{"formula": "gas-phase reaction SnMe3(NHMe) → SnHMe3 + HN=CH2", "xc": "ωB97M-V//PBE0-D3(BJ)", "remark": "not checked against measurements", "ΔH‡_298K for a single step [kJ mol⁻¹]": 254.9, "Gibbs activation energy of the one-step reaction at 298 K and 1 bar [kJ mol⁻¹]": 260, "Gibbs activation energy of the one-step reaction at 500 K and 1 bar [kJ mol⁻¹]": 262, "Gibbs activation energy of the one-step reaction at 700 K and 1 bar [kJ mol⁻¹]": 264}
{"formula": "gas-phase abstraction Ni(acac)2 + CH3 → Ni(CH3C(O)CHC(CH2)O)(acac) + CH4", "case": "acac: acetylacetonate", "xc": "ωB97M-V//ωB97X-D3(BJ)", "remark": "this method missed its lab check on activation energies; a ground state's spin is unsure", "Δ‡H at 298 K (quartet path, vs. separated reactants) [kJ mol⁻¹]": 39.4}